First-principles data

When zinc-blende AlAs in F-43m is calculated with LAK, the calculated smallest direct gap is 2.851 eV. Experiment gives it a smallest direct gap of 3.13 eV (Gamma-Gamma).